Computed values

Calculations on LuGaB2O5N (P1) (distant dopant pair) with r2SCAN+D3(BJ)-ATM yield a net μ_spin per cell of 2 μB and a largest local magnetic moment (spin contribution) of 0.508 μB.
With rMS-RPBEl, we obtain for Se substituting for Cl in K4HClBr2 (P2/m) (substituted fraction x = 1/4) a net μ_spin per cell of 0.999 μB.
With AK13, we obtain for Ca substituting for Sc (site 2 of 2) in Sc2InAlN4 (P4mm) (1 in 8) (remark: doubtful: the moment doesn't fit the electron count, so bands are partly filled on this k-mesh) a net μ_spin per cell of 0.750 μB and a largest local magnetic moment (spin contribution) of 0.099 μB.
Calculations on Mg substituting for Mo in scheelite-type SrMoO4 (I4_1/a) (substituted fraction x = 1/4) with PBEsol (remark: doubtful: it relaxed to a cell whose proportions differ from the given one's by over 8%) yield a net μ_spin per cell of 4 μB and a largest local magnetic moment (spin contribution) of 0.717 μB.
Calculations on a neutral H interstitial in K3NaZn2Sn2 (Pm) (32-atom cell) with MS-B86bl (remark: doubtful) yield a net μ_spin per cell of 0.249 μB and a largest local magnetic moment (spin contribution) of 0.011 μB.
Calculations on Pt substituting for Al (6-fold site) in sillimanite (Al2SiO5) (substituted fraction x = 1/8) with PBEsol yield a net μ_spin per cell of 1 μB and a largest local magnetic moment (spin contribution) of 0.560 μB.
Calculations on Sb substituting for Cd in ordered Mg0.5Cd0.25Zn0.25Te (I-42m) (substituted fraction x = 1/4) with PBEsol+D3(BJ) (remark: doubtful) yield a net μ_spin per cell of 0.234 μB and a largest local magnetic moment (spin contribution) of 0.059 μB.
With WC, we obtain for In substituting for Cd (site 1 of 3) in Mg3Cd3Se2Te4 (P3m1) (substituted fraction x = 1/9) (remark: doubtful) a net μ_spin per cell of 0.322 μB and a largest local magnetic moment (spin contribution) of 0.048 μB.
Calculations on Cu substituting for Sn in 4H-SnS2 (substituted fraction x = 1/8) with PBEsol+D3 (remark: doubtful: the moment doesn't fit the electron count, so bands are partly filled on this k-mesh) yield a net μ_spin per cell of 0.811 μB and a largest local magnetic moment (spin contribution) of 0.173 μB.
With rVV10, we obtain for a neutral Y vacancy (9-fold site) in Y2I3 (C2/m) (30-atom cell) a net μ_spin per cell of 3 μB and a largest local magnetic moment (spin contribution) of 0.492 μB.
With TM, we obtain for Ni substituting for Cu in chalcopyrite CuBS2 (substituted fraction x = 1/8) a net μ_spin per cell of 0.999 μB and a largest local magnetic moment (spin contribution) of 0.720 μB.
Calculations on Re substituting for Sn in stannite Cu2HgSnSe4 (substituted fraction x = 1/4) with N12 (remark: doubtful: the moment doesn't fit the electron count, so bands are partly filled on this k-mesh) yield a net μ_spin per cell of 1.235 μB and a largest local magnetic moment (spin contribution) of 0.660 μB.
Calculations on a neutral Mo vacancy (site 2 of 3) in ordered MoS0.5Te1.5 (P-6m2) (periodic cell with 36 atoms) with rVV10 (remark: doubtful) yield a net μ_spin per cell of 0.316 μB and a largest local magnetic moment (spin contribution) of 0.031 μB.
With r2SCAN, we obtain for Co substituting for Be in zinc-blende BeS (F-43m) (1 in 27) a net μ_spin per cell of 2.999 μB and a largest local magnetic moment (spin contribution) of 2.366 μB.
With PBEsol, we obtain for Mo substituting for Ta in KTaO3 (Pm-3m) (1 in 8) (remark: doubtful) a net μ_spin per cell of 0.333 μB and a largest local magnetic moment (spin contribution) of 0.149 μB.
Calculations on Sr substituting for W in huanzalaite (MgWO4) (substituted fraction x = 1/8) with SOGGA11 yield a net μ_spin per cell of 4 μB and a largest local magnetic moment (spin contribution) of 0.728 μB.
With PBEsol, we obtain for Cl substituting for O (4-fold site) in Na2SiTeO6 (R3) (1 in 24) a net μ_spin per cell of 1 μB and a largest local magnetic moment (spin contribution) of 0.145 μB.
Calculations on Rh substituting for Ge in rutile GeO2 (substituted fraction x = 1/8) with optB88-vdW yield a net μ_spin per cell of 1 μB.
Calculations on a neutral F vacancy (next to 1 Ge and 1 V) in Ge2VF8 (C2/m) (periodic cell with 33 atoms) with r2SCAN+D3(BJ) yield a net μ_spin per cell of 4 μB and a largest local magnetic moment (spin contribution) of 1.463 μB.
Calculations on Zn substituting for Cr in Cr2Si2O7 (C2/m) (1 in 6) with r2SCAN (remark: not the ground state) yield a net μ_spin per cell of 14 μB and a largest local magnetic moment (spin contribution) of 2.534 μB.
Calculations on neutral H in an interstitial position in CdZn5S6 (R3) (periodic cell with 24 atoms) with PBEsol yield a net μ_spin per cell of 1 μB and a largest local magnetic moment (spin contribution) of 0.147 μB.
With LDA, we obtain for neutral antisite Pb on the Li sublattice (site 2 of 2) in Li2CaPbCl6 (R3) (periodic cell with 30 atoms) a net μ_spin per cell of 1 μB and a largest local magnetic moment (spin contribution) of 0.385 μB.
With r2SCAN, we obtain for Mo substituting for Sn in pyrite-type SnO2 (6.25% Mo substitution) a net μ_spin per cell of 1.926 μB and a largest local magnetic moment (spin contribution) of 1.273 μB.
Calculations on a neutral Rb vacancy (site 1 of 2) in CsRb2YI6 (R3) (30-atom cell) with PBEsol yield a net μ_spin per cell of 0.999 μB and a largest local magnetic moment (spin contribution) of 0.097 μB.
With PBEsol, we obtain for As substituting for Mo (site 2 of 2) in Zn3Mo2O9 (P2_1/m) (substituted fraction x = 1/4) a net μ_spin per cell of 0.995 μB and a largest local magnetic moment (spin contribution) of 0.162 μB.
Calculations on Ga substituting for Hg in Mg3HgTe4 (P-43m) (1 in 4) with SOGGA11 (remark: doubtful) yield a net μ_spin per cell of 0.487 μB and a largest local magnetic moment (spin contribution) of 0.101 μB.
With r2SCAN, we obtain for Ta substituting for Mg in MgB4 (Pnma) (substituted fraction x = 1/8) a net μ_spin per cell of 0.926 μB and a largest local magnetic moment (spin contribution) of 0.389 μB.
With GAM, we obtain for Ni substituting for Ta in wolframite InTaO4 (P2/c) (1 in 4) a net μ_spin per cell of 1 μB and a largest local magnetic moment (spin contribution) of 0.340 μB.
Calculations on Zr substituting for Sc in Mg2ScTaO6 (R3) (substituted fraction x = 1/4) with PBEsol yield a net μ_spin per cell of 1 μB and a largest local magnetic moment (spin contribution) of 0.108 μB.
Calculations on a neutral Se vacancy in a sheet of VSe2 (periodic cell with 36 atoms) with optPBE-vdW (remark: doubtful: the moment doesn't fit the electron count, so bands are partly filled on this k-mesh) yield a net μ_spin per cell of 5.415 μB and a largest local magnetic moment (spin contribution) of 0.634 μB.
Calculations on Hf substituting for Sb in Ba3NiSb2O9 (P-3m1) (1 in 4) with r2SCAN yield a net μ_spin per cell of 4.99 μB and a largest local magnetic moment (spin contribution) of 1.945 μB.
With LDA, we obtain for Ir substituting for Mg in antifluorite Mg2Si (substituted fraction x = 1/32) (remark: doubtful) a net μ_spin per cell of 0.002 μB and a largest local magnetic moment (spin contribution) of 0.001 μB.